Relaxed structures from a DFT study of a Si dangling bond (backed by three O) near the interface of SiO2 on Si0.75Ge0.25(110) strained to Si

They can include metastable forms and reference structures, such as a clean host or a free molecule. Learned potentials proposed many of the starting structures, and made any amorphous part.

A reaction's end (Ge24H8O74Si128), relaxed in HSE06:
234
Lattice="10.8886 0 0 0 11.5491 0 -0.1192 0.8476 31.2664" pbc="T T T"
Si 1.503 0.323 0.646
Si 1.519 4.104 0.555
Si 7.974 6.089 0.649
Si 7.945 2.171 0.679
Si 2.877 6.041 0.701
Si 1.488 7.905 0.678
Si 2.742 9.889 0.735
Si 2.904 2.208 0.791
Si 8.079 9.937 0.822
Si 6.641 0.223 0.866
Si 6.696 4.144 0.863
Si 6.715 8.04 0.865
Si 0.01 0.306 2.523
Si 9.508 2.207 2.485
Si 0.026 4.127 2.463
Si 9.503 6.028 2.477
Ge 0.021 7.956 2.582
Si 9.545 9.93 2.634
Si 4.038 6.048 2.732
Si 3.998 9.911 2.719
Si 5.357 0.251 2.795
Si 4.056 2.183 2.8
Ge 5.412 4.126 2.833
Ge 5.398 7.998 2.815
Si 8.168 2.196 4.481
Si 1.291 4.164 4.494
Si 8.209 6.046 4.502
Si 1.241 0.272 4.554
Si 6.791 0.293 4.627
Si 2.672 6.049 4.614
Si 1.304 7.945 4.62
Ge 8.19 9.907 4.613
Ge 2.617 2.201 4.653
Si 6.869 4.132 4.676
Si 6.833 7.946 4.686
Ge 2.648 9.905 4.653
Si 10.855 0.244 6.517
Ge 9.472 2.169 6.49
Ge -0.016 4.152 6.497
Si 4.087 6.043 6.509
Si 9.503 6.091 6.468
Si 5.463 0.258 6.565
Ge 4.082 2.209 6.596
Si 5.475 4.147 6.562
Si -0.022 7.981 6.556
Si 5.438 7.971 6.578
Si 4.09 9.899 6.573
Si 9.517 9.889 6.588
Ge 8.126 6.063 8.422
Ge 1.351 0.266 8.473
Si 6.795 0.265 8.491
Si 2.705 2.221 8.533
Si 8.126 2.189 8.47
Si 1.339 4.106 8.481
Si 6.777 4.101 8.496
Ge 2.72 6.051 8.475
Si 1.342 7.997 8.477
Si 6.751 8.007 8.528
Si 2.744 9.872 8.505
Si 8.148 9.897 8.499
Si 9.491 2.185 10.389
Si -0.01 4.082 10.405
Si 4.079 6.086 10.431
Ge 9.549 6.062 10.393
Si 0.021 8.021 10.428
Si 9.516 9.898 10.411
Si -0.034 11.818 10.433
Ge 5.406 11.812 10.442
Si 4.012 2.2 10.465
Ge 5.417 4.123 10.458
Si 5.432 7.986 10.479
Si 4.038 9.858 10.47
Si 8.134 2.19 12.312
Si 1.32 4.098 12.343
Si 1.346 11.8 12.348
Si 2.676 2.184 12.388
Si 6.785 4.091 12.408
Ge 2.675 6.064 12.351
Ge 8.137 6.051 12.377
Si 1.308 8.021 12.401
Si 6.745 7.99 12.433
Si 2.709 9.897 12.413
Ge 8.164 9.896 12.382
Si 6.778 11.833 12.395
Ge 9.525 2.213 14.238
Si 4.058 2.167 14.289
Si 5.424 4.067 14.318
Si 0.011 4.151 14.286
Ge 4.101 6.064 14.329
Si 9.534 6.063 14.297
Si -0.025 7.978 14.346
Ge 0.017 11.774 14.334
Si 5.417 11.821 14.31
Si 5.425 8.033 14.389
Si 4.032 9.917 14.38
Si 9.484 9.858 14.372
Si 1.464 4.096 16.135
Si 2.783 2.165 16.244
Si 6.744 4.084 16.245
Ge 8.072 6.055 16.178
Si 6.75 11.819 16.239
Ge 8.198 2.185 16.25
Si 2.731 6.031 16.267
Si 8.07 9.9 16.251
Si 1.361 11.846 16.314
Ge 1.308 7.97 16.354
Si 6.68 8.015 16.387
Si 2.713 9.921 16.366
Si 0.188 4.19 18.043
Si 9.516 5.934 18.028
Si 9.67 2.322 18.15
Si 4.119 2.176 18.191
Si 5.455 4.097 18.213
Si 4.04 5.97 18.206
Si 10.657 7.971 18.233
Si 9.408 9.972 18.153
Si -0.035 11.809 18.225
Si 5.451 11.792 18.197
Si 5.274 7.941 18.371
Si 3.994 9.975 18.375
O 8.601 5.494 19.329
H 3.196 2.172 19.364
O 8.642 2.745 19.365
O 1.033 4.331 19.463
O 6.441 11.739 19.509
O 6.398 4.089 19.569
O 3.13 5.918 19.573
O 8.546 10.135 19.551
O 0.843 11.574 19.595
O 3.114 10.282 19.748
O 6.083 7.689 19.801
Si 7.975 4.117 19.911
Si 1.909 5.303 20.421
Si 7.437 10.886 20.447
Si 0.286 7.906 20.508
Si 1.752 10.647 20.558
O 1.036 6.54 20.98
O 1.069 9.246 20.984
H 9.859 7.93 21.171
Si 6.113 8.22 21.324
O 6.662 9.737 21.277
O 8.293 4.125 21.466
O 8.088 11.931 21.492
O 2.452 4.449 21.667
O 1.892 11.465 21.935
O 4.64 8.26 22.006
O 6.99 7.25 22.295
O 4.911 3.94 22.545
O 3.071 2.057 22.639
Si 3.322 3.652 22.742
Si 8.694 4.628 22.923
Si 7.698 0.844 22.994
O 6.609 2.024 23
O 9.171 6.179 22.989
Si 1.995 0.97 23.152
O 9.914 3.759 23.487
Si 8.101 7.289 23.491
O 0.645 1.751 23.572
Si 6.059 3.421 23.576
Si 4.467 8.368 23.614
O 8.45 8.87 23.672
O 7.06 11.136 23.728
O 9.016 1.289 23.785
O 7.317 4.421 23.763
O 3.254 9.347 23.98
Si 10.17 2.327 24.181
O 4.114 6.9 24.213
O 2.922 4.06 24.265
O 5.855 8.918 24.253
H 0.313 9.519 24.275
Si 7.254 9.719 24.415
O 2.415 11.723 24.487
H 4.732 11.967 24.476
O 5.338 3.313 25.027
O 7.834 6.851 25.048
Si 2.345 10.199 25.015
H 5.026 0.733 25.077
O 0.817 9.675 25.073
Si 3.891 3.816 25.55
Si 3.61 6.71 25.744
O 10.107 2.55 25.795
O 2.011 6.94 25.843
O 7.613 9.937 25.969
O 10.284 7.133 26.151
O 4.014 5.247 26.298
Si 8.803 6.487 26.296
O 9.026 4.885 26.355
O 6.716 0.835 26.521
O 3.256 2.704 26.516
O 2.901 10.049 26.529
O 4.366 7.85 26.589
H 7.241 1.533 26.937
Si 0.816 7.061 26.916
Si 9.479 3.469 26.969
Si 6.813 10.87 27.034
O 5.354 10.252 27.201
Si 4.099 9.28 27.294
O 8.121 7.058 27.642
O 8.155 2.811 27.679
O 1.394 1.323 27.829
O 0.899 5.793 27.899
O 1.052 8.316 27.892
Si 2.667 2.304 27.952
O 10.495 3.624 28.213
O 7.523 10.804 28.481
O 9.891 12.008 28.584
O 2.19 3.653 28.714
O 3.776 1.53 28.842
Si 0.818 4.498 28.825
O 9.736 9.408 28.754
O 3.881 8.893 28.856
O 7.428 4.978 28.958
Si 7.439 6.578 29.014
Si 0.566 12.122 28.99
O 5.966 2.879 29.126
Si 7.485 3.39 29.054
O 5.926 7.143 29.111
Si 0.415 9.18 29.073
Si 8.974 10.78 29.13
O 1.152 10.621 29.15
Si 4.819 2.092 29.935
Si 4.775 7.997 29.868
O 8.323 7.012 30.313
O 0.677 1.323 30.421
O 8.343 2.94 30.357
O 0.579 4.882 30.378
O 0.545 8.511 30.534
O 3.789 6.995 30.674
O 8.883 10.89 30.732
O 5.531 0.931 30.8
O 4.001 3.063 30.934
O 5.523 9.002 30.884
H 3.574 10.757 30.869
H 5.603 5.025 31.012
